DFT results

interstitial H near the interface of SiO2 on 4H-SiC(1-100), 5.6 Å into the amorphous SiO2 from interface 2, bonded to 1 O at charge +1, bonded to 1 O at charge -1 by HSE06 (remark: one site in one model; includes a wider rearrangement of the stack; its rebonding leaves an atom further out short of a bond; involves a charge that breaks a bond of the interface's own; the H stays a proton, with its electrons on the stack's own atoms; not converged with the cell's size; its depth differs with its charge; this method missed its lab check) -> effective correlation energy U_eff at charge state 0 -3.12 eV